First-principles data

According to ωB97M-V/SMD//B3LYP-D4, the intermediate in the aqueous oxidation of the Ge-Si bond of GeH2(SiH3)-SiH3 (a cluster model of SiGe) by HO2⁻ (no further explicit waters, etchant at 1 mol/L, multistep oxidation; at this point: with the bond whole) has a Wiberg bond index (WBI) for the Ge-Si bond to the departing group of 0.66, an intrinsic atomic orbital partial charge on the central germanium atom of -0.16 e and an IAO atomic charge on the departing Si atom of 0.75 e.